Calculated properties

TlMg₂SbO₆ (R3, no. 146), gap: HSE06 | the Bethe-Salpeter equation (on r2SCAN's bands, from HSE06's gap) | first optically allowed excitonic transition energy (using the HSE06 bandgap): 2.94 eV